With r²SCAN+rVV10 shifted to the HSE06 gap, we obtain for Ra<sub>4</sub>CaS<sub>5</sub> (R-3m, rhombohedral) a n(E ⊥ c) at 589 nm of 2.19 and a RI at 589 nm (along c) of 2.21.

Calculations on CdGa<sub>2</sub>I<sub>6</sub> (R3, rhombohedral) with r²SCAN+rVV10 shifted to the HSE06 gap yield a n(E ⊥ c) at 589 nm of 2.44 and a RI at 589 nm (along c) of 2.34.

Calculations on HgPoI (C2/m, monoclinic) with r²SCAN+rVV10 shifted to the HSE06 gap yield an index of refraction along b at a wavelength of 589 nm of 3.16, a refractive index n for 589 nm light polarised at 30° to the c axis of 3.15 and a n(589 nm) at 36° from the a axis of 4.35.

With r²SCAN shifted to the HSE06 gap, we obtain for monoclinic Gd<sub>2</sub>O<sub>3</sub> a n(589 nm) at 11° from the a axis of 2.03, a refractive index n for 589 nm light polarised at 21° to the c axis of 2.06 and an index of refraction along b at a wavelength of 589 nm of 2.07. In experiments on Gd2O3 (C2/m), the refractive index is 2.04 (B, at 589 nm).

With r²SCAN+rVV10 shifted to the HSE06 gap, we obtain for YAgTe<sub>2</sub> (P3m1, trigonal) a n(E ⊥ c) at 589 nm of 3.44 and a RI at 589 nm (along c) of 3.39.

With r²SCAN+rVV10 shifted to the HSE06 gap, we obtain for Hg<sub>2</sub>SiSe<sub>4</sub> (I-4, tetragonal) a n(E ⊥ c) at 589 nm of 3.39 and a RI at 589 nm (along c) of 3.16.

With r²SCAN shifted to the HSE06 gap, we obtain for FeB<sub>2</sub> (Pnma, orthorhombic) a RI at 589 nm (along a) of 5.16, an index of refraction along b at a wavelength of 589 nm of 7.28 and a RI at 589 nm (along c) of 8.05.

Calculations on BaGeAs2 (C2/c) with r²SCAN+rVV10 shifted to the HSE06 gap yield a refractive index at 589 nm nearly normal to the ab plane of 3.80, a n(589 nm) at 6° from the a axis of 4.16 and an index of refraction along b at a wavelength of 589 nm of 4.18.